First-principles data

We ran r2SCAN on r2SCAN+rVV10 geometries on a surface In atom (bonded to 3 As, and to I of the adsorbate; 0.3 Å below the adsorbate-free surface's top heavy atom) beside reacted SiH2I2 (split into H2ISi (on As) and I (on In)) on bare In0.5Ga0.5As(110) (coverage 0.69 per nm²) (remark: the alloy is an ordered stand-in; other products may be lower) and found that its ground-state partial charge on In from Bader analysis is 0.88 e and its net Bader charge of the core-ionized indium atom, core-hole charge included is 0.97 e. We ran r²SCAN on interstitial indium (In_{i}) diffusion in MoN (space group Pnma, orthorhombic) (b < c < a) and found that its Bader charge of In in the lowest-energy configuration is 1.32 e, its μ(In) in the lowest-energy state is 0 Bohr magnetons, its relaxation volume in the lowest-energy state is 29.2 Å³, its d_min(In-N) in the lowest-energy configuration is 2.24 Å and its d_min(In-Mo) in the lowest-energy configuration is 2.77 Å.